{"formula": "Li2Pd5F12", "sg": "Immm", "xc": "r2SCAN", "largest atomic moment [μB]": 1.32, "magnetisation [T]": 0.00, "lead of parallel spins over the best other order [meV per magnetic atom]": -123}
{"formula": "NaVN2", "sg": "Pna21", "xc": "derived from VASP (r2SCAN) and from the RPA on formation and cohesion (on r2SCAN's orbitals)", "excess of the RPA's formation energy over the functional's [eV per atom]": 0.28}